{"compound": "YTi2Si4", "space_group": "Immm, no. 71", "method": "r2SCAN", "plasma frequency [eV]": 3.17, "rms Fermi velocity [×10⁵ m/s]": 3.66, "resistivity times mean free path [×10⁻¹⁶ Ω m²]": 20.0, "lowest plasma frequency [eV]": 2.76, "highest plasma frequency [eV]": 3.68, "resistivity times mean free path along best axis [×10⁻¹⁶ Ω m²]": 15.4}
{"compound": "NbFe4Ag", "space_group": "F-43m", "method": "r2SCAN", "plasma frequency [eV]": 3.52, "rms Fermi velocity [×10⁵ m/s]": 2.56, "resistivity times mean free path [×10⁻¹⁶ Ω m²]": 12.1, "spin polarisation of current [%]": 15}
{"compound": "VFe2Ni6", "space_group": "C2/m", "method": "r2SCAN", "plasma frequency [eV]": 3.62, "rms Fermi velocity [×10⁵ m/s]": 2.73, "resistivity times mean free path [×10⁻¹⁶ Ω m²]": 12.0, "lowest plasma frequency [eV]": 2.98, "highest plasma frequency [eV]": 3.95, "resistivity times mean free path along best axis [×10⁻¹⁶ Ω m²]": 9.63}
{"compound": "Y2Se5", "space_group": "Cmcm, no. 63", "method": "r²SCAN+rVV10", "plasma frequency [eV]": 6.21, "rms Fermi velocity [×10⁵ m/s]": 15.3, "resistivity times mean free path [×10⁻¹⁶ Ω m²]": 19.5, "lowest plasma frequency [eV]": 0.12, "highest plasma frequency [eV]": 7.66, "resistivity times mean free path along best axis [×10⁻¹⁶ Ω m²]": 12.9}
{"compound": "HfZrBiP", "space_group": "P63mc, no. 186", "method": "r2SCAN", "plasma frequency [eV]": 2.42, "rms Fermi velocity [×10⁵ m/s]": 4.47, "resistivity times mean free path [×10⁻¹⁶ Ω m²]": 41.9, "lowest plasma frequency [eV]": 2.29, "highest plasma frequency [eV]": 2.48, "resistivity times mean free path along best axis [×10⁻¹⁶ Ω m²]": 39.5}
{"compound": "La6Ir3Cu", "space_group": "P21/m, no. 11", "method": "r2SCAN", "plasma frequency [eV]": 1.82, "rms Fermi velocity [×10⁵ m/s]": 2.52, "resistivity times mean free path [×10⁻¹⁶ Ω m²]": 40.4, "lowest plasma frequency [eV]": 1.60, "highest plasma frequency [eV]": 2.08, "resistivity times mean free path along best axis [×10⁻¹⁶ Ω m²]": 32.7}
{"compound": "Ca2Ir3Sn5", "space_group": "Cmc21", "method": "r2SCAN", "plasma frequency [eV]": 3.44, "rms Fermi velocity [×10⁵ m/s]": 4.32, "resistivity times mean free path [×10⁻¹⁶ Ω m²]": 19.4, "lowest plasma frequency [eV]": 2.15, "highest plasma frequency [eV]": 4.94, "resistivity times mean free path along best axis [×10⁻¹⁶ Ω m²]": 9.76}
{"compound": "Ti2Mn4Ga3", "space_group": "C2/m", "method": "r2SCAN", "plasma frequency [eV]": 1.97, "rms Fermi velocity [×10⁵ m/s]": 3.08, "resistivity times mean free path [×10⁻¹⁶ Ω m²]": 41.5, "lowest plasma frequency [eV]": 0.95, "highest plasma frequency [eV]": 2.98, "resistivity times mean free path along best axis [×10⁻¹⁶ Ω m²]": 18.8}
{"compound": "SrCoGe2", "space_group": "R-3m, no. 166", "method": "r2SCAN", "plasma frequency [eV]": 4.25, "rms Fermi velocity [×10⁵ m/s]": 4.98, "resistivity times mean free path [×10⁻¹⁶ Ω m²]": 15.5, "lowest plasma frequency [eV]": 2.94, "highest plasma frequency [eV]": 4.78, "resistivity times mean free path along best axis [×10⁻¹⁶ Ω m²]": 12.8}
{"compound": "YCr4Fe8", "space_group": "I4/mmm, no. 139", "method": "r2SCAN", "plasma frequency [eV]": 2.41, "rms Fermi velocity [×10⁵ m/s]": 1.95, "resistivity times mean free path [×10⁻¹⁶ Ω m²]": 18.4, "lowest plasma frequency [eV]": 2.27, "highest plasma frequency [eV]": 2.65, "resistivity times mean free path along best axis [×10⁻¹⁶ Ω m²]": 16.2}
{"compound": "SrLaPd2P2", "space_group": "P-3m1, no. 164", "method": "r2SCAN", "plasma frequency [eV]": 3.69, "rms Fermi velocity [×10⁵ m/s]": 7.08, "resistivity times mean free path [×10⁻¹⁶ Ω m²]": 26.2, "lowest plasma frequency [eV]": 0.57, "highest plasma frequency [eV]": 4.50, "resistivity times mean free path along best axis [×10⁻¹⁶ Ω m²]": 17.6}
{"compound": "NiPd2Sb2", "space_group": "Ibam, no. 72", "method": "r2SCAN", "plasma frequency [eV]": 4.47, "rms Fermi velocity [×10⁵ m/s]": 5.76, "resistivity times mean free path [×10⁻¹⁶ Ω m²]": 15.5, "lowest plasma frequency [eV]": 4.05, "highest plasma frequency [eV]": 5.12, "resistivity times mean free path along best axis [×10⁻¹⁶ Ω m²]": 12.4}